Computed values

With rev-vdW-DF2, we obtain for Al at the coincidence interface of Rh(111) with two sheets of graphene (one solute atom per 0.81 nm², matched at 13:16 surface cells, rotated by 13.9°, graphene strained by -1.6% and -1.6%) (remark: not checked against measurements; an idealized interface, with no sites tried inside the graphene) an impurity segregation energy from substitutional solution in bulk rhodium, energetically most favourable site (negative if bound) of -0.27 eV.
Calculations on niobium at the coincidence-lattice interface of rhodium (111) with the aluminum-terminated (0001) face of α-phase Al2O3 (one solute atom per 0.75 nm², matched at 3:1 surface cells, rotated by 30°, Al2O3 strained by -2.2% and -2.2%) with RPBE (remark: not checked against measurements; an idealized interface, with no sites tried inside the Al2O3; the cell's two interfaces act on each other across the thin layer; a lower structure may exist) yield an impurity segregation energy from substitutional solution in bulk rhodium, energetically most favourable site (negative if bound) of -0.32 eV.
With PBEsol, we obtain for germanium impurity at the CSL Σ9 (221)[1-10] symmetric tilt boundary in fcc rhodium (one solute atom per 0.87 nm²) (remark: the same calculation in r2SCAN missed its lab check) an impurity segregation energy from substitutional solution in bulk rhodium, energetically most favourable site (negative if bound) of -0.45 eV.
With RPBE, we obtain for Ag segregant at the coincidence interface between Rh(111) and β-Si3N4(0001) (one solute atom per 1.56 nm², matched at 25:3 surface cells, rotated by 30°, Si3N4 strained by 2% and 2%) (remark: not checked against measurements; an idealized interface, with no sites tried inside the Si3N4) an impurity segregation energy from substitutional solution in bulk rhodium, energetically most favourable site (negative if bound) of -0.92 eV.